Calculated properties

Crystal	Space group	Method	Electronic DOS in a window of about ±0.2 eV centered on the Fermi energy [states/eV per atom]
C4 Pt1 Si4 Sn1	P3m1, No. 156	MS2	0.154